Relaxed structures from a DFT study of B on Si's site at the Si core of the 30° Shockley partial in SiC (F-43m)

They can include metastable forms and reference structures, such as a clean host or a free molecule. Learned potentials proposed many of the starting structures, and made any amorphous part.

The defect in the dipole's cell (BC288Si287, net moment 1 μB), relaxed in r2SCAN:
576
Lattice="16.4965 -15.1155 0.7512 15.6266 15.1155 -0.6638 0 0 12.3218" pbc="T T T"
C 9.606 7.231 -0.273
Si 20.341 5.346 -0.165
C 20.322 7.224 -0.172
Si 11.401 7.86 -0.192
Si 22.093 7.853 -0.23
C 11.418 9.758 -0.176
C 16.856 2.197 -0.052
Si 13.273 2.826 -0.09
Si 18.619 2.83 -0.077
C 13.222 4.712 -0.141
C 18.573 4.714 -0.122
Si 15.004 5.338 -0.121
C 14.985 7.225 -0.133
Si 16.766 7.851 -0.128
C 16.769 9.737 -0.105
Si 13.214 10.376 -0.113
Si 18.547 10.361 -0.124
C 18.566 12.247 -0.073
Si 11.669 0.3 0.042
Si 16.943 0.311 0.033
C 13.258 12.269 -0.047
Si 15.058 12.9 -0.024
C 9.975 -0.364 0.116
Si 9.989 -2.254 0.229
Si 20.642 -2.182 0.18
C 22.521 -5.33 0.319
C 24.327 -2.758 0.336
Si 8.253 -4.819 0.365
Si 24.315 -4.677 0.388
C 8.273 -2.997 0.36
C 6.464 -5.396 0.452
Si 4.704 -2.236 0.547
Si 26.146 -2.167 0.649
C 4.731 -0.339 0.657
Si 3.043 0.318 0.742
C 31.663 -0.319 0.833
Si 29.901 0.32 0.88
C 3.234 2.21 0.912
C 26.293 -0.283 0.951
Si 5.056 2.82 0.974
Si 26.518 2.895 1.133
C 5.097 4.714 1.058
C 26.543 4.765 1.168
Si 6.902 5.319 1.19
Si 8.707 7.874 1.241
C 7.367 -0.503 1.26
C 8.784 2.145 1.318
C 24.749 2.343 1.255
C 10.524 4.702 1.329
Si 22.999 5.374 1.28
C 22.986 7.245 1.291
Si 10.565 2.81 1.386
Si 21.274 2.844 1.403
C 15.904 4.711 1.428
C 21.237 4.726 1.366
Si 12.313 5.336 1.381
Si 17.678 5.339 1.418
C 12.302 7.229 1.363
C 17.657 7.223 1.408
Si 19.433 7.849 1.379
Si 14.09 7.854 1.404
C 14.102 9.745 1.428
C 19.429 9.73 1.398
Si 15.889 10.371 1.445
C 23.09 -0.311 1.499
C 14.182 2.196 1.475
C 19.519 2.205 1.469
Si 15.954 2.825 1.476
C 15.928 12.262 1.504
Si 17.715 12.894 1.494
C 12.528 -0.325 1.621
C 17.854 -0.317 1.585
Si 9 0.268 1.572
Si 14.284 0.31 1.585
Si 19.612 0.321 1.552
Si 24.725 0.527 1.592
C 14.393 -12.902 1.686
Si 16.178 -12.273 1.668
C 16.228 -10.382 1.729
Si 18.015 -9.755 1.742
Si 16.222 -4.718 1.739
C 16.177 -2.833 1.689
Si 12.611 -2.21 1.707
Si 17.948 -2.202 1.685
Si 12.688 -9.737 1.778
C 12.69 -7.857 1.796
C 18.031 -7.864 1.765
Si 14.465 -7.231 1.765
Si 19.819 -7.238 1.801
C 14.447 -5.347 1.753
C 19.812 -5.346 1.782
Si 10.888 -4.736 1.815
Si 21.599 -4.711 1.83
C 10.856 -2.854 1.781
C 21.56 -2.822 1.766
Si 7.358 -2.306 1.841
Si 23.337 -2.159 1.786
C 23.414 -7.885 1.919
Si 9.137 -7.252 1.894
C 9.125 -5.383 1.908
C 25.219 -5.33 1.964
Si 5.576 -4.767 2.007
C 5.588 -2.895 2.036
Si 27.023 -4.723 2.108
Si 5.794 0.273 2.114
C 27.064 -2.831 2.182
Si 28.88 -2.214 2.257
C 2.181 -0.326 2.273
Si 0.431 0.316 2.32
C 29.024 -0.321 2.409
Si 27.293 0.326 2.492
C 5.986 2.153 2.505
C 27.376 2.226 2.642
Si 25.662 5.385 2.73
Si 7.815 2.744 2.781
Si 23.892 2.945 2.824
C 7.811 4.664 2.767
C 23.879 4.796 2.815
Si 9.605 5.321 2.842
C 9.607 7.228 2.808
Si 22.097 7.861 2.85
C 22.166 2.223 2.946
C 13.219 4.709 2.94
Si 20.345 5.347 2.914
C 14.985 7.226 2.948
C 20.325 7.228 2.908
Si 11.402 7.856 2.891
C 11.418 9.752 2.91
Si 22.228 0.331 3.048
C 11.483 2.184 2.968
C 16.86 2.198 3.028
Si 13.267 2.82 2.993
Si 18.623 2.83 3.004
C 18.576 4.714 2.958
Si 15.002 5.337 2.96
Si 16.768 7.852 2.952
C 16.775 9.742 2.975
Si 13.214 10.373 2.972
Si 18.557 10.367 2.956
C 13.256 12.265 3.042
C 18.596 12.259 3.006
C 15.198 -0.32 3.131
C 20.492 -0.311 3.126
Si 11.587 0.302 3.135
Si 16.954 0.312 3.114
Si 15.054 12.898 3.061
C 17.054 -12.904 3.197
Si 13.526 -12.264 3.248
Si 18.852 -12.276 3.211
C 13.514 -2.839 3.246
Si 15.276 -2.205 3.218
C 9.791 -0.344 3.217
C 13.566 -10.375 3.302
C 18.903 -10.384 3.283
Si 20.7 -9.763 3.339
Si 15.345 -9.749 3.279
C 15.354 -7.86 3.301
Si 11.803 -7.235 3.349
Si 17.136 -7.234 3.302
C 11.787 -5.357 3.341
C 17.121 -5.346 3.288
Si 13.554 -4.722 3.294
Si 18.903 -4.719 3.305
C 18.857 -2.832 3.251
Si 9.945 -2.22 3.314
Si 20.632 -2.195 3.267
C 10.033 -7.866 3.409
C 20.72 -7.866 3.355
Si 22.515 -7.239 3.432
C 22.522 -5.33 3.399
C 24.331 -2.749 3.412
C 6.457 -5.379 3.532
Si 8.218 -4.738 3.452
Si 24.317 -4.678 3.467
C 8.18 -2.82 3.452
Si 4.765 -2.245 3.623
Si 26.178 -2.186 3.725
C 4.941 -0.351 3.714
Si 3.139 0.302 3.805
C 31.651 -0.322 3.926
C 26.421 -0.317 4.038
Si 29.905 0.319 3.98
Si 24.776 0.527 3.961
C 3.257 2.197 3.986
Si 5.07 2.809 4.047
C 5.102 4.708 4.131
Si 26.539 2.904 4.218
C 26.552 4.772 4.249
C 24.784 2.342 4.345
Si 6.904 5.318 4.267
Si 8.707 7.873 4.321
C 8.75 2.126 4.418
C 10.517 4.693 4.412
C 21.237 4.728 4.448
Si 22.995 5.387 4.374
C 12.3 7.224 4.445
C 22.985 7.253 4.376
Si 10.552 2.796 4.473
Si 21.272 2.846 4.489
C 15.905 4.711 4.508
Si 12.309 5.331 4.463
Si 17.679 5.338 4.498
C 17.657 7.222 4.488
Si 19.432 7.847 4.46
Si 14.09 7.851 4.485
C 14.103 9.743 4.51
C 19.427 9.727 4.482
Si 15.89 10.37 4.525
C 23.203 -0.273 4.612
Si 14.289 0.31 4.648
C 14.185 2.196 4.553
C 19.518 2.205 4.552
Si 15.955 2.825 4.555
C 15.93 12.26 4.582
Si 17.718 12.895 4.568
C 12.536 -0.327 4.669
C 17.848 -0.318 4.676
Si 19.601 0.32 4.65
C 14.393 -12.901 4.769
Si 16.178 -12.27 4.75
C 16.228 -10.38 4.81
Si 18.015 -9.751 4.823
C 18.031 -7.86 4.846
Si 14.467 -7.229 4.847
C 14.448 -5.345 4.836
Si 16.222 -4.718 4.821
C 10.857 -2.858 4.836
C 16.175 -2.833 4.773
C 21.576 -2.81 4.845
Si 12.612 -2.212 4.774
Si 17.945 -2.203 4.77
Si 8.928 0.261 4.824
Si 12.695 -9.733 4.859
C 12.693 -7.853 4.879
Si 19.82 -7.235 4.882
C 19.815 -5.341 4.863
Si 10.89 -4.738 4.883
Si 21.604 -4.705 4.91
Si 23.364 -2.143 4.876
C 23.415 -7.887 4.998
Si 9.137 -7.251 4.957
C 9.126 -5.384 4.954
C 25.217 -5.33 5.045
Si 5.573 -4.773 5.1
C 5.576 -2.904 5.149
Si 7.336 -2.299 5.102
Si 27.022 -4.728 5.194
C 27.06 -2.835 5.274
Si 28.875 -2.21 5.347
C 2.194 -0.324 5.322
Si 0.441 0.315 5.383
Si 5.717 0.289 5.367
C 29.008 -0.316 5.512
Si 27.262 0.34 5.586
C 5.954 2.177 5.604
C 7.338 -0.491 5.681
C 27.381 2.231 5.726
C 7.806 4.672 5.849
Si 25.659 5.388 5.81
Si 7.796 2.759 5.872
Si 23.9 2.906 5.897
C 23.885 4.774 5.894
Si 9.603 5.322 5.923
C 9.606 7.23 5.889
Si 22.094 7.854 5.935
C 11.5 2.185 6.047
C 22.168 2.227 6.027
C 13.222 4.711 6.02
C 18.574 4.713 6.039
Si 15.004 5.338 6.04
Si 20.343 5.346 5.997
C 14.986 7.225 6.028
C 20.322 7.224 5.989
Si 11.402 7.857 5.973
Si 16.766 7.85 6.032
C 11.419 9.753 5.994
Si 18.547 10.361 6.037
Si 22.276 0.349 6.125
C 16.857 2.197 6.11
Si 13.273 2.825 6.071
Si 18.621 2.83 6.086
C 16.77 9.737 6.056
Si 13.215 10.373 6.053
C 18.566 12.246 6.089
C 13.26 12.265 6.124
Si 15.06 12.899 6.143
C 15.182 -0.318 6.215
C 20.525 -0.304 6.2
Si 11.669 0.3 6.203
Si 16.946 0.312 6.199
C 17.059 -12.905 6.274
Si 13.53 -12.264 6.333
Si 18.857 -12.276 6.287
C 13.504 -2.835 6.328
C 18.864 -2.828 6.33
Si 15.27 -2.204 6.3
Si 20.641 -2.189 6.345
C 9.975 -0.363 6.277
C 13.569 -10.375 6.383
C 18.905 -10.385 6.358
Si 20.702 -9.767 6.416
Si 15.347 -9.748 6.361
C 15.356 -7.86 6.382
C 20.721 -7.869 6.435
Si 11.799 -7.231 6.43
Si 17.137 -7.233 6.383
C 11.778 -5.35 6.422
C 17.124 -5.345 6.369
Si 13.549 -4.719 6.375
Si 18.906 -4.716 6.386
Si 9.989 -2.253 6.391
C 10.024 -7.854 6.49
Si 22.515 -7.242 6.512
C 22.519 -5.333 6.48
Si 8.253 -4.818 6.527
Si 24.313 -4.683 6.55
C 8.273 -2.997 6.521
C 24.321 -2.76 6.497
C 6.464 -5.396 6.614
Si 4.704 -2.236 6.708
Si 26.149 -2.182 6.803
C 4.732 -0.339 6.819
Si 3.043 0.318 6.905
C 31.669 -0.321 7.008
C 26.31 -0.291 7.086
Si 29.911 0.319 7.061
C 3.234 2.21 7.074
Si 5.056 2.82 7.136
C 5.096 4.713 7.22
Si 26.537 2.9 7.294
C 26.547 4.766 7.326
C 7.367 -0.503 7.421
C 24.768 2.333 7.427
Si 6.902 5.319 7.351
Si 8.707 7.874 7.403
C 8.784 2.145 7.479
Si 10.565 2.81 7.546
C 10.524 4.702 7.49
C 21.237 4.728 7.529
Si 12.313 5.336 7.543
Si 22.999 5.374 7.455
C 12.302 7.228 7.526
C 22.987 7.245 7.459
Si 19.432 7.849 7.54
Si 24.76 0.525 7.635
C 14.182 2.196 7.636
C 19.521 2.205 7.631
Si 15.953 2.826 7.637
Si 21.274 2.847 7.571
C 15.903 4.711 7.589
Si 17.678 5.339 7.579
C 17.657 7.223 7.568
Si 14.091 7.853 7.566
C 14.103 9.743 7.591
C 19.43 9.73 7.559
Si 15.89 10.37 7.607
C 23.141 -0.298 7.702
Si 9 0.268 7.732
Si 14.283 0.31 7.747
Si 19.623 0.323 7.729
C 15.929 12.26 7.669
Si 17.716 12.894 7.657
Si 16.183 -12.272 7.832
Si 17.951 -2.2 7.849
C 12.527 -0.325 7.782
C 17.861 -0.316 7.753
C 14.398 -12.902 7.852
C 16.23 -10.381 7.891
Si 18.016 -9.754 7.903
Si 12.692 -9.735 7.938
C 18.032 -7.863 7.926
Si 14.466 -7.23 7.926
C 14.448 -5.346 7.914
C 19.813 -5.344 7.943
Si 16.223 -4.717 7.901
C 10.856 -2.854 7.942
C 16.179 -2.832 7.851
C 21.566 -2.817 7.927
Si 12.611 -2.21 7.868
C 12.692 -7.856 7.957
Si 19.82 -7.236 7.962
Si 10.888 -4.736 7.977
Si 21.601 -4.709 7.992
Si 7.358 -2.305 8.002
Si 23.348 -2.165 7.964
C 23.414 -7.885 8.081
Si 9.137 -7.252 8.058
C 9.125 -5.383 8.07
C 25.217 -5.33 8.126
Si 5.576 -4.767 8.169
C 5.588 -2.894 8.197
Si 27.018 -4.717 8.274
Si 5.795 0.273 8.275
C 27.049 -2.817 8.351
Si 28.867 -2.211 8.423
C 2.182 -0.326 8.438
Si 0.433 0.315 8.487
C 28.987 -0.317 8.582
Si 27.245 0.345 8.681
C 5.987 2.153 8.666
C 27.38 2.233 8.801
Si 7.815 2.744 8.942
C 7.812 4.664 8.928
Si 25.66 5.375 8.893
Si 23.897 2.901 9.01
C 23.886 4.767 8.982
Si 9.605 5.321 9.003
C 9.607 7.23 8.97
Si 22.096 7.862 9.013
C 11.483 2.184 9.129
C 22.162 2.229 9.107
C 13.219 4.708 9.101
C 18.574 4.716 9.118
Si 15.002 5.336 9.121
Si 20.343 5.349 9.076
C 14.986 7.225 9.109
C 20.324 7.229 9.069
Si 11.401 7.859 9.052
Si 16.768 7.852 9.113
C 16.776 9.74 9.136
C 11.416 9.758 9.071
Si 13.212 10.375 9.132
Si 18.557 10.366 9.117
C 16.858 2.198 9.188
Si 13.266 2.82 9.154
Si 18.621 2.832 9.164
C 13.251 12.267 9.202
C 18.598 12.258 9.167
Si 15.049 12.898 9.222
C 15.197 -0.32 9.291
C 20.53 -0.302 9.296
Si 11.586 0.302 9.296
Si 16.953 0.313 9.275
Si 22.287 0.352 9.25
C 17.056 -12.904 9.361
Si 13.528 -12.263 9.411
Si 18.853 -12.275 9.373
C 18.903 -10.383 9.444
Si 15.345 -9.748 9.441
C 17.124 -5.344 9.45
C 13.514 -2.84 9.407
C 18.866 -2.826 9.413
Si 15.276 -2.205 9.379
Si 20.645 -2.185 9.432
C 9.791 -0.344 9.378
C 13.566 -10.375 9.463
Si 20.7 -9.762 9.5
C 15.355 -7.86 9.462
C 20.72 -7.864 9.517
Si 11.801 -7.239 9.51
Si 17.137 -7.232 9.463
C 11.786 -5.36 9.502
Si 13.553 -4.724 9.455
Si 18.907 -4.714 9.467
Si 9.944 -2.221 9.475
C 10.032 -7.874 9.57
Si 22.515 -7.238 9.593
C 22.52 -5.329 9.56
Si 8.218 -4.739 9.613
Si 24.314 -4.678 9.63
C 8.18 -2.82 9.613
C 24.32 -2.762 9.57
C 6.456 -5.378 9.694
Si 4.766 -2.245 9.784
Si 26.128 -2.14 9.882
C 4.943 -0.35 9.875
Si 3.141 0.303 9.967
C 31.638 -0.321 10.087
Si 29.885 0.321 10.142
C 3.258 2.198 10.148
C 26.2 -0.233 10.165
Si 5.071 2.809 10.209
B 24.748 0.56 10.344
C 5.103 4.709 10.292
Si 26.508 2.867 10.373
C 26.537 4.747 10.409
Si 6.905 5.319 10.428
C 24.776 2.188 10.488
Si 22.996 5.378 10.532
C 22.985 7.247 10.534
Si 8.707 7.876 10.482
C 8.75 2.126 10.579
Si 10.552 2.796 10.634
Si 21.267 2.848 10.65
C 10.517 4.693 10.573
C 21.234 4.729 10.608
Si 12.309 5.331 10.624
C 12.3 7.225 10.604
C 17.657 7.222 10.649
Si 19.431 7.848 10.621
Si 14.09 7.852 10.645
C 19.427 9.727 10.643
C 14.184 2.195 10.713
C 19.514 2.206 10.71
Si 15.954 2.825 10.716
C 15.904 4.711 10.669
Si 17.678 5.339 10.659
C 14.103 9.743 10.669
Si 15.89 10.37 10.685
C 15.93 12.26 10.741
Si 17.718 12.895 10.727
C 12.534 -0.328 10.83
C 17.848 -0.316 10.832
C 23.333 -0.207 10.762
Si 14.287 0.309 10.808
Si 19.605 0.321 10.806
C 14.389 -12.9 10.933
Si 16.175 -12.27 10.912
C 16.176 -2.833 10.934
Si 12.611 -2.213 10.935
Si 17.947 -2.201 10.93
C 16.227 -10.379 10.972
Si 12.684 -9.746 11.02
Si 18.014 -9.75 10.984
C 12.688 -7.862 11.04
C 18.033 -7.858 11.007
Si 14.463 -7.234 11.008
Si 19.823 -7.23 11.043
C 14.446 -5.348 10.997
C 19.822 -5.333 11.024
Si 10.889 -4.74 11.044
Si 16.221 -4.719 10.982
C 10.857 -2.859 10.997
C 21.594 -2.787 11.007
Si 23.393 -2.101 11.035
Si 8.928 0.261 10.985
Si 9.136 -7.255 11.117
C 9.126 -5.387 11.115
Si 21.614 -4.691 11.072
C 23.415 -7.885 11.159
C 25.216 -5.328 11.205
Si 5.573 -4.772 11.261
Si 27.016 -4.71 11.348
C 5.576 -2.903 11.31
Si 7.336 -2.299 11.263
C 27.044 -2.807 11.422
Si 28.86 -2.202 11.5
C 2.193 -0.323 11.48
Si 0.439 0.316 11.539
Si 5.718 0.29 11.528
C 28.952 -0.307 11.654
Si 27.177 0.352 11.731
C 7.339 -0.491 11.842
C 5.954 2.177 11.765
C 27.365 2.233 11.889
Si 7.796 2.759 12.033
Si 23.9 2.871 12.033
C 7.806 4.673 12.01
C 23.887 4.753 12.04
Si 25.655 5.378 11.968
Si 9.604 5.323 12.084
C 11.5 2.185 12.208
C 22.158 2.226 12.181
C 20.524 -0.3 12.343
Si 22.288 0.349 12.254
C 17.058 -12.904 12.434
Si 18.856 -12.276 12.447
C 15.18 -0.319 12.374
Si 13.516 -12.267 12.493
C 13.563 -10.378 12.544
C 18.905 -10.384 12.519
Si 15.343 -9.75 12.522
C 15.355 -7.861 12.543
Si 17.136 -7.233 12.543
C 17.125 -5.345 12.53
Si 13.548 -4.721 12.536
Si 18.907 -4.715 12.546
C 13.503 -2.836 12.488
C 18.865 -2.827 12.49
Si 15.268 -2.204 12.459
Si 20.702 -9.766 12.576
C 10.023 -7.86 12.649
C 20.722 -7.867 12.595
Si 11.796 -7.235 12.59
C 11.777 -5.353 12.583
Si 22.516 -7.239 12.672
